Calculated properties

Q: What does r2SCAN meta-GGA give for a (102)-oriented VFeAs2 surface (space group Pbcn)?
A: The work function Φ is 4.38 eV.

Q: What does r2SCAN meta-GGA give for LiSmS2 (space group R-3m) (remark: 4f levels left out)?
A: The calculated lowest direct bandgap is 3.06 eV.

In the lab, FeAl (B2, Pm-3m) shows a formation enthalpy of -50 kJ/mol.
Q: What does r2SCAN meta-GGA give for FeAl (space group P4/mmm)?
A: The enthalpy of formation is -0.25 eV atom⁻¹.

Q: What does r2SCAN meta-GGA give for CoPdSi (space group P4/nmm) (remark: the magnetic order is undecided)?
A: The magnetic moment is 0.10 μB/atom.

Task: estimate the r2SCAN meta-GGA result for a (001)-oriented LiErTe2 surface (space group P-421m).
Answer: adsorption energy of the undissociated CH4 molecule with the r²SCAN meta-GGA -0.27 eV

Q: What does r2SCAN meta-GGA give for a (-111)-oriented Na4Bi2O5 surface (space group P-1)?
A: The γ_surf is 0.30 J m-2.

Q: What does r2SCAN+rVV10 give for Li2Mg3Si2 (space group R3m)?
A: The bulk modulus B is 52 GPa.

Q: What does RPBE give for a (112)-oriented LaZn3Si surface (space group I4mm)?
A: The Ead of C using RPBE is 2.98 eV.

Q: What does r2SCAN meta-GGA give for a (20-21)-oriented SrCd2As2 surface (space group P-3m1)?
A: The γ_surf is 0.60 J m-2.

Q: What does RPBE give for a (041)-oriented In5Sn6 surface (space group C2/m)?
A: The work function Φ is 3.81 eV.

Q: What does DFT (PBEsol) give for Zr2CoCuSn2 (space group P-4m2)?
A: The calculated density is 7.93 g/cm3 and the energy relative to competing phases is -59 meV atom⁻¹.

Q: What does r2SCAN+rVV10 give for a (211)-oriented chalcopyrite CdSnSb2 surface?
A: The γ_surf is 0.57 J m-2.